Simulation summary

## Sr6ScAlB6O18 (No. 148), V_O center, 18f site at (0.01, 0.26, 0.19), most favorable growth conditions for the defect
r²SCAN with HSE06 band edges results
formation energy (charge +2, Fermi level at VBM): -5.52 eV
formation energy (charge +1, Fermi level at VBM): -1.36 eV
formation energy (charge 0, Fermi level at VBM): 2.10 eV
formation energy (charge -1, Fermi level at VBM): 8.10 eV
formation energy (charge -2, Fermi level at VBM): 14.56 eV

## orthorhombic-I HfO2 (No. 61), Hf_i center, in the growth limit that most favours this defect
r²SCAN with HSE06 band edges results
remark: further charges may be stable
formation energy (charge +5, Fermi level at VBM): -9.66 eV
formation energy (charge +4, Fermi level at VBM): -9.27 eV
formation energy (charge +3, Fermi level at VBM): -5.64 eV
formation energy (charge +2, Fermi level at VBM): -1.52 eV
formation energy (charge +1, Fermi level at VBM): 2.45 eV
formation energy (charge 0, Fermi level at VBM): 6.82 eV

## Sc2C3N6 (No. 167), V_Sc center, chemical potentials set by the host's decomposition products
r²SCAN with HSE06 band edges results
formation energy (charge +3, Fermi level at VBM): 6.10 eV
formation energy (charge +2, Fermi level at VBM): 6.36 eV
formation energy (charge +1, Fermi level at VBM): 6.95 eV
formation energy (charge -1, Fermi level at VBM): 8.62 eV
formation energy (charge -2, Fermi level at VBM): 9.82 eV
formation energy (charge -3, Fermi level at VBM): 11.81 eV

## stannite-type SnCdCu2Te4, Li_Cd center, in the growth limit that most favours this defect
r²SCAN+rVV10 with HSE06 band edges results
formation energy (charge 0, Fermi level at VBM): 0.41 eV
formation energy (charge -1, Fermi level at VBM): 0.45 eV

## Ti3Mg2O8 (No. 186), Ti_Mg center, 2b site at fractional coordinates 1/3, 2/3, 0.39, optimal growth conditions for forming this defect
r²SCAN with HSE06 band edges results
remark: further charges may be stable
formation energy (charge +2, Fermi level at VBM): -8.15 eV

## rhombohedral BiAgSe2, Tm_Bi center, in the growth limit that most favours this defect
r²SCAN with HSE06 band edges results
formation energy (charge 0, Fermi level at VBM): 0.35 eV

## MgSeO4 (No. 63), F_O center, 8f site at (0, 0.24, 0.04), in equilibrium with the host's decomposition products
r²SCAN with HSE06 band edges results
formation energy (charge +1, Fermi level at VBM): -0.38 eV
formation energy (charge 0, Fermi level at VBM): 2.04 eV
formation energy (charge -1, Fermi level at VBM): 4.86 eV

## InZn2AgS4 (No. 121), Al_Zn center, in the growth limit that most favours this defect
r²SCAN with HSE06 band edges results
formation energy (charge +1, Fermi level at VBM): -0.98 eV
formation energy (charge 0, Fermi level at VBM): 1.17 eV

## yttrium aluminium monoclinic (Al2Y4O9), Co_Y center, crystallographic site 4e at (0.28, 0.09, 0.81), synthesis conditions most favoring the defect
r²SCAN with HSE06 band edges results
formation energy (charge +3, Fermi level at VBM): 0.12 eV
formation energy (charge +2, Fermi level at VBM): -0.35 eV
formation energy (charge +1, Fermi level at VBM): 0.47 eV
formation energy (charge 0, Fermi level at VBM): 1.86 eV
formation energy (charge -1, Fermi level at VBM): 4.67 eV
formation energy (charge -2, Fermi level at VBM): 10.00 eV

## cinnabar-type HgSe, V_Hg center, in the growth limit that most favours this defect
r²SCAN+rVV10 with HSE06 band edges results
formation energy (charge +2, Fermi level at VBM): 0.41 eV
formation energy (charge +1, Fermi level at VBM): 1.46 eV
formation energy (charge 0, Fermi level at VBM): 1.37 eV
formation energy (charge -1, Fermi level at VBM): 1.93 eV
formation energy (charge -2, Fermi level at VBM): 2.52 eV

## InMg2SbN4 (No. 31), V_Sb center, chemical potentials set by the host's decomposition products
r²SCAN with HSE06 band edges results
remark: further charges may be stable
formation energy (charge +3, Fermi level at VBM): 0.93 eV
formation energy (charge +2, Fermi level at VBM): 1.90 eV
formation energy (charge +1, Fermi level at VBM): 3.19 eV
formation energy (charge -1, Fermi level at VBM): 7.82 eV

## AsSF (No. 11), O_F center, in the growth limit that most favours this defect
r²SCAN+rVV10 with HSE06 band edges results
remark: further charges may be stable
formation energy (charge 0, Fermi level at VBM): 1.02 eV
formation energy (charge -1, Fermi level at VBM): 2.28 eV

## Na3Sn2ClF6 (R-3c), F vacancy, in the growth that favours it most
r²SCAN with HSE06 band edges results
formation energy (charge +1, Fermi level at VBM): -1.37 eV
formation energy (charge 0, Fermi level at VBM): 1.10 eV
formation energy (charge -1, Fermi level at VBM): 5.15 eV

## BiGaTeO6 (P312), Te vacancy, in the growth that favours it most
r²SCAN with HSE06 band edges results
formation energy (charge -5, Fermi level at VBM): 14.88 eV
formation energy (charge -6, Fermi level at VBM): 16.22 eV

## CuYS2 (No. 62), V_Cu center, in the growth limit that most favours this defect
r²SCAN with HSE06 band edges results
formation energy (charge 0, Fermi level at VBM): 1.15 eV
formation energy (charge -1, Fermi level at VBM): 1.21 eV

## Ba5Se4S (No. 71), V_Ba center, 2a site (0, 0, 0), most favorable growth conditions for the defect
r²SCAN+rVV10 with HSE06 band edges results
remark: further charges may be stable
formation energy (charge -2, Fermi level at VBM): 4.10 eV